DFT results

Task: estimate the HSE06 result for tetragonal CsSnI2Cl in P4/mmm (remark: doubtful: it includes the strain energy of another functional's geometry).
Answer: enthalpy of mixing ΔH_mix from the Pm-3m end members CsSnI3 and CsSnCl3 2.481 meV per atom